the study of adsorption in HSE06 (starting from r²SCAN+U's structures) gives a (1 0 -2) slab of monoclinic GdTa<sub>3</sub>O<sub>9</sub> (P2<sub>1</sub>/m) a ΔE<sub>ads</sub>(H<sub>2</sub>O) at the HSE06 level of -0.85 eV, a ΔE<sub>ads</sub>(NH<sub>3</sub>) at the HSE06 level of -0.97 eV and an E<sub>ads</sub>(H<sub>2</sub>O) − E<sub>ads</sub>(NH<sub>3</sub>) (HSE06) of 0.12 eV.
the study of adsorption in HSE06 (starting from r²SCAN's structures) predicts that the (10-12) surface of Mg2VO3 (P-3m1) has a ΔE<sub>ads</sub>(H<sub>2</sub>O) at the HSE06 level of -0.55 eV, a ΔE<sub>ads</sub>(NH<sub>3</sub>) at the HSE06 level of -0.66 eV and an E<sub>ads</sub>(H<sub>2</sub>O) − E<sub>ads</sub>(NH<sub>3</sub>) (HSE06) of 0.11 eV.